| crystal | space group | method | result |
|---|---|---|---|
| Ba₄Co₆O₁₃ | No. 217 | r2SCAN+U | net magnetic moment μ 0.0 μB per atom |
| Fe₂Ni₂H | No. 123 | PBE | E_form 0.0 eV/atom |
| TlAuSe | No. 194 | r2SCAN+rVV10 | shear modulus μ 15 GPa; Young's modulus 41 GPa |
| Hf5Pt3 | P63/mcm | r²SCAN | net magnetic moment μ 0.0 μB per atom |